compound, case, method, remark, quadrupole coupling C_Q of ¹⁷O [MHz]
"amorphous mixed oxide of indium, gallium and zinc in the atomic proportions 1:1:2", "O atom (bonded to 2 In and 2 Zn; 3.76 Å from the defect) at an O vacancy holding two H (charge +2; as one H on metal and a hydroxyl; the missing O was bonded to 1 In, 1 Ga and 2 Zn; nearest metals In at 2.0 Å, Zn at 2.2 Å, Zn at 2.4 Å, Ga at 2.6 Å and Zn at 3.5 Å)", HSE06 on r2SCAN geometries, such values missed their lab check; a learned potential made the glass; includes a lasting rearrangement of the glass, 1.99